Computed values

formula, symmetry, system, method, remark, result
clean (-111) face of HfO2 in the monoclinic phase, -, "C atom (in C2H6N; bonded to 3 H and N; one of 2 alike) of the adsorbed product of the step ZrCp(NMe2)3 → Zr(C5H5)(NMe2)2* + NMe2*, coverage 0.76 per nm²", PBEsol ΔSCF on r2SCAN+rVV10 geometries, "its lab check passed, but had no case like this; the product may have lower forms", "C 1s binding energy (referenced to the vacuum level of the adsorbate-free surface, calibrated to one measured line) 290.30 eV"
amorphous indium-gallium oxide (1:5 In:Ga), -, "O atom (neighbours Ga at 1.82 Å (which has 5 O), In at 2.07 Å (5 O), In at 2.08 Å (6 O)), defect-free, quenched sample 5, 1 eV broadening, energy scale calibrated to ZnO's measured peak", r2SCAN with half a core hole, such values missed their lab check; a learned potential made the glass, "O K-edge XANES onset energy at σ = 0.25 Mb 532.19 eV; centre of gravity of the oxygen K-edge X-ray absorption spectrum over 528–548 eV 539.07 eV; energy of the 1st of 4 peaks in the oxygen K-edge X-ray absorption spectrum 533.8 eV; E_peak (O K-edge XAS, 2nd of 4 peaks) 537.5 eV; position of the 3rd of 4 oxygen K-edge X-ray absorption peaks 539.6 eV; energy position of peak 4 of 4 in the O K-edge X-ray absorption near-edge structure 545.4 eV"
Pd2In, #62, -, RPBE, not checked against measurements, "electron-phonon coupling strength λ 0.268; transport e-ph coupling strength in the a direction, λ_tr,a 0.285; transport e-ph coupling strength in the b direction, λ_tr,b 0.253; transport electron-phonon coupling strength λ_tr for current along c 0.269; logarithmic mean phonon energy, ω_log 10.1 meV"
the gas-phase protolysis IrF6 + H2O2 → Ir(OOH)F5 + HF, -, -, ωB97X-D3(BJ), -, "S(TS) − ΣS(separated reactants) at 298 K and 1 bar, quartet path -120.5 J/(mol K); zero-point vibrational energy contribution to the activation enthalpy from separated reactants, quartet path -2.8 kJ mol⁻¹"
reaction N2H4* → 2 NH2* on Ir(211) precovered with 1.6 hfac per nm², -, "1.82 nm² cell, hfac: hexafluoroacetylacetonate", harmonic transition-state theory on RPBE//rev-vdW-DF2, -, "base-10 logarithm of the forward reaction rate constant in s⁻¹ at 200 °C 11.3; base-10 logarithm of the forward reaction rate constant in s⁻¹ at 300 °C 11.7; base-10 logarithm of the forward reaction rate constant in s⁻¹ at 400 °C 12.0; log10(k_rev/s⁻¹) at 300 °C, per site at unit coverages -5.3"
Zr(CH3)2Cp2 adsorbed on Al-terminated D023-ZrAl3(110), -, -, rev-vdW-DF2, -, "adsorption zero-point energy difference, adsorbed minus free state 0.05 eV; Bader charge on the adsorbate (net) -0.10 e; ΔΦ upon adsorption (1 adsorbate per 2.45 nm²) -0.80 eV; largest harmonic frequency of the adsorbed species 3159 1/cm"
adsorbate-free W(110), -, "N atom (in NH2; bonded to 2 H, and to 2 W of the surface; one of 2 alike) of the adsorbed product of the step N2H4 → NH2* + NH2* (N2H4 dissociates at its N-N bond), coverage 0.88 per nm²", PBEsol ΔSCF on r2SCAN+rVV10 geometries, "its lab check passed, but had no case like this; the product may have lower forms", "binding energy of the N 1s photoemission line (zero at the Fermi level, calibrated using one measured line) 398.39 eV"
amorphous 1:1:4 indium-gallium-zinc oxide, -, "O atom (bonded to 2 Ga and 2 Zn; 3.50 Å from the defect) at interstitial H (charge -1; as a hydroxyl; nearest metals Zn at 2.3 Å, Zn at 2.5 Å, Zn at 2.5 Å, Zn at 2.6 Å and Ga at 2.9 Å)", HSE06 on r2SCAN geometries, "such values missed their lab check; a learned potential made the glass; it may ionize in a larger cell; metals trap two of the electrons, and in HSE06 such forms are almost never as stable as charge +1; includes a lasting rearrangement of the glass", ¹⁷O quadrupolar coupling constant C_Q -2.98 MHz
the reaction CH3F* → CH3* + F* on Al/Cu-terminated η2-CuAl(001) (axes b < c < a), -, -, rev-vdW-DF2, -, breaking C-F bond distance at the TS 1.80 Å; TS imaginary mode frequency with a frozen slab (absolute value) 549 1/cm; net QTAIM charge on the adsorbate in the transition state -0.41 e; ZPE correction to the forward barrier -0.10 eV
amorphous 4:2:3 indium-gallium-zinc oxide, -, "Ga atom (bonded to 5 O; 3.54 Å from the defect) at an O vacancy holding one H (charge -1; as H on metal; the missing O was bonded to 1 In, 1 Ga and 1 Zn; nearest metals Ga at 1.8 Å, Zn at 2.5 Å, In at 2.6 Å, Zn at 3.0 Å and In at 3.5 Å)", HSE06 on r2SCAN geometries, "such values missed their lab check; a learned potential made the glass; it may ionize in a larger cell; metals trap two of the electrons, and in HSE06 such forms are almost never as stable as charge +1", ⁷¹Ga quadrupolar coupling constant C_Q 22.4 MHz
SrO, #225, "decohesion between adjacent (210) planes, cut between atomic planes 1.15 Å apart, with Sr and O outermost on both sides", DFT (r2SCAN), -, cleavage stress σ at an opening of 1.4 Å (unrelaxed) 9.10 GPa; cleavage stress σ at an opening of 1.9 Å (unrelaxed) 5.69 GPa; cleavage stress σ at an opening of 2.6 Å (unrelaxed) 2.66 GPa; cleavage stress σ at an opening of 3.6 Å (unrelaxed) 0.78 GPa
IrAl, #221, "magnesium diffusion by exchange with a vacancy, on Al's site, paired with a vacancy of Al", optB86b-vdW on r2SCAN geometries, not checked against measurements, solute–vacancy binding energy (positive = attractive) -0.12 eV
corundum (Al2O3), -, "calcium-on-aluminum substitution paired with a zirconium-on-aluminum substitution, charge -1, spin 1/2, about C3 symmetry, nucleus: O with 3 Al at 1.82 to 1.97 Å and 1 Zr at 2.08 Å, 2.08 Å from the atom with the most spin, mean of 3 alike", PBEsol on HSE06 geometries, -, a_iso(¹⁷O) 1.87 MHz; anisotropic ¹⁷O hyperfine coupling constant b (A∥ = a + 2b) -2.86 MHz; Voronoi spin population of the atom 0.038 electrons
BN, #216, "PKA on the N sublattice, bonded to 4 B, 184-atom cell at 0 K, kicked along [-0.2 -1 -0.57], 29° from pointing at a bonded neighbour, on a line that passes 0.8 Å from the B atom 1.4 Å ahead, one trajectory after a recoil of 35.7 eV", PBEsol on r2SCAN geometries, not checked against measurements, maximum potential energy along the trajectory relative to the perfect crystal 27.95 eV
TaSi2, #180, "sulfur in an interstitial position, most stable site, S taken from S2 gas", RPBE on rescaled r2SCAN geometries, not checked against measurements, heat of solution without zero-point correction 4.68 eV; ZPE-corrected solution energy (ZPE from r2SCAN) 4.72 eV
aqueous-phase reaction between HOCl and SiH2(OH)(AsH2) forming HCl and SiH2(OH)(OAsH2), -, "undissociated molecules at 1 mol/L in pure water, no explicit solvent", ωB97M-V/C-PCM//B3LYP-D4, checked against only a few measurements, Δ_rG(25 °C) -299.3 kJ mol⁻¹
GaN, -, "beryllium-on-gallium substitution paired with a vacancy on the nitrogen sublattice, net spin 0 μB at charge +2 and 1 μB at charge +1", DFT (r2SCAN), one charge is never the lowest (negative U); such energies were too low in their lab check, classical (Franck-Condon) emission energy for radiative electron capture at charge +2 0.87 eV; vertical photoionisation energy for hole release from charge state +2 1.49 eV
rutile TiO2, #136, "molybdenum-on-titanium substitution, net spin 2 μB at charge 0 and 3 μB at charge -1, in a metastable form at charge 0", DD-r2SCAN, depends on the cell's size, trap level E_t − E_v (0/−) 2.74 eV; trap depth E_c − E_t (0/−) 0.73 eV
Al(Me-amd)I2 adsorbed on Al/Cu-terminated θ-CuAl2(101), -, "Me-amd: N,N'-dimethylacetamidinate", r2SCAN+rVV10//rev-vdW-DF2, the same calculation in rev-vdW-DF2 missed its lab check, "E_ad (negative = bound) -1.94 eV; formation energy referenced to solid Al and gas-phase CH4, NH3, HI and H2 -0.32 eV"
TiB2, P6/mmm, "In migration by the vacancy mechanism, on Ti's site, paired with a vacancy of Ti, rich limits set by the pure elements or spontaneous vacancies, ignoring other compounds", optB86b-vdW on r2SCAN geometries, the same calculation in r2SCAN missed its lab check; may not be converged with the cell's size; diffusion in real samples may be far faster, activation energy for diffusion including vacancy formation in the titanium-rich limit 10.63 eV; activation energy for diffusion including vacancy formation in the boron-rich limit 7.34 eV
amorphous 2:1:2 indium-gallium-zinc oxide, -, "H atom (neighbours Zn at 1.70 Å (which has 4 O), Zn at 1.83 Å (4 O); nearest O at 2.54 and 2.61 Å) at interstitial H (charge -1; as H on metal; nearest metals Zn at 1.7 Å, Zn at 1.8 Å, In at 3.0 Å, Ga at 3.0 Å and In at 3.2 Å)", LAK on r2SCAN geometries, "such values missed their lab check, which had only other elements; a learned potential made the glass; usually not the lowest form at this charge", ²H NMR quadrupolar coupling parameter C_Q 0.059 MHz; electric field gradient asymmetry parameter 0.07
Cl-covered Si(100)-p(2×1) with all dimers doubly occupied (one Cl per dimer Si), -, "surface Cl atom (with no bond; accepting an H bond from N; 1.0 Å below the adsorbate-free surface's top heavy atom) beside reacted tBuNH2 (bonded to the surface, from which Cl came loose), coverage 0.85 per nm²", r2SCAN on r2SCAN+rVV10 geometries, other products may be lower, "atoms-in-molecules (AIM) charge on Cl in the ground state -0.70 e; final-state Bader charge of Cl, including the core-hole charge -0.04 e"
adsorbate-free Cu(111), -, "N atom (in C6H18N3Sn; bonded to 2 C and Sn, and to Cu of the surface) of reacted Sn(NMe2)4 (split into C6H18N3Sn (on Cu) and C2H6N (on Cu)), coverage 0.67 per nm²", PBEsol ΔSCF on r2SCAN+rVV10 geometries, "its lab check passed, but had no case like this; other products may be lower", "binding energy of the N 1s photoemission line (zero at the Fermi level, calibrated using one measured line) 398.08 eV"
ZnSe, -, argon in an interstitial position, DFT (r2SCAN), -, "shortest Ar–Zn separation, defect charge +2 2.57 Å"
t-phase Hf0.5Zr0.5O2 (P42/nmc) with 6.25% Tm (cation-site basis) and 1.56% compensating O vacancies (O-site basis), -, "stress-free, one quasi-random Hf15Zr15Tm2O63 cell", HSE06 on r2SCAN+rVV10 geometries, not checked against measurements; 4f levels left out, "highest occupied level relative to that of the polar Pca2_1 phase, aligned at the anions -0.10 eV; ΔE_C relative to the polar Pca21 phase (aligned at the anions) 0.79 eV"
uncoated θ-TaN(0001) whose outermost layer is Ta, -, "ordered monolayer of the carboxylic acid C13H26O2 (R-COOH → RCOO* + ½ H2, R = dodecyl), 3.84 molecules per nm², 2 per cell", rev-vdW-DF2, "a carboxylate has bent over, and binds through its carbon too", N_gauche in the tails 0 per cell; average number of bonds formed with the substrate 9 per molecule; average adsorbate–substrate bond length d(O–Ta) 2.28 Å; average adsorbate–substrate bond length d(C–Ta) 2.47 Å
gaseous c-C3H6, -, name: cyclopropane, binary-encounter-Bethe (BEB) theory on G0W0 levels//ωB97X-D3(BJ), not checked against measurements, electron-impact ionisation rate coefficient for Maxwellian electrons at kT = 2 eV 1.5e-16 m³/s; electron-impact ionisation rate coefficient for Maxwellian electrons at kT = 3 eV 1.4e-15 m³/s; electron-impact ionisation rate coefficient for Maxwellian electrons at kT = 5 eV 1e-14 m³/s; electron-impact ionisation rate coefficient for Maxwellian electrons at kT = 10 eV 5.5e-14 m³/s
the reaction RhH(CO)4* → RhH(CO)3* + CO* on Rh(111) precovered with 7.9 CO per nm², -, 1.01 nm² cell, r2SCAN+rVV10//rev-vdW-DF2, the same calculation in rev-vdW-DF2 missed its lab check on clean surfaces' barriers; the saddle has no imaginary mode on a rigid slab; the slab's lower magnetic state isn't used, "transition-state level on the energy profile, with the gas-phase reactant as zero -3.28 eV; transition-state destabilization relative to the clean surface, both energies referenced to the gas (positive = less stable) 0.87 eV"
"fluorinated bixbyite Y2O3(111), with 3.1 bridging F per nm²", -, "S atom (in C2H5S; bonded to C, and to 3 Y of the surface) of reacted EtSH (split into C2H5S (on Y) and H (on O)), coverage 0.52 per nm²", r2SCAN on r2SCAN+rVV10 geometries, other products may be lower, "atoms-in-molecules (AIM) charge on S in the ground state -0.80 e; final-state Bader charge of S, including the core-hole charge -0.43 e; gain in QTAIM electron population of the adsorbate due to the core hole (exaggerates the charge transfer) 0.23"
amorphous gallium-zinc oxide (1:1 Ga:Zn), -, "Zn atom (bonded to 5 O; 3.73 Å from the defect) at an O vacancy holding two H (charge 0; as two H on metals; the missing O was bonded to 2 Ga and 1 Zn; nearest metals Ga at 1.8 Å, Zn at 2.0 Å, Zn at 3.0 Å, Zn at 3.1 Å and Ga at 3.2 Å)", DFT (r2SCAN), "such values missed their lab check; a learned potential made the glass; includes a lasting rearrangement of the glass; the sign means little, as η is near 1", C_Q (e²qQ/h) of ⁶⁷Zn 16.4 MHz; electric field gradient asymmetry parameter 0.94
Si on Hf's site near the interface of orthorhombic Hf0.5Zr0.5O2(100) on amorphous SiO2, -, "6.3 Å into the orthorhombic Hf0.5Zr0.5O2 from interface 1, at a site bonded to 7 O", HISS, one site in one model; a metastable level in HSE06; the same calculation in HSE06 missed its lab check, "E(+1/0) − E_v, orthorhombic Hf0.5Zr0.5O2 1.49 eV; E(0/-1) − E_v, orthorhombic Hf0.5Zr0.5O2 5.82 eV; E(-1/-2) − E_v, orthorhombic Hf0.5Zr0.5O2 5.78 eV"
interstitial F in non-crystalline In-Zn oxide of metal ratio In:Zn = 5:1, -, mean over sites, HISS, a learned potential made the glass; not checked against measurements; a lower hop is often missed; one hop doesn't show how mobile it is, "lowest E_m for one F hop, q = -1 1.04 eV"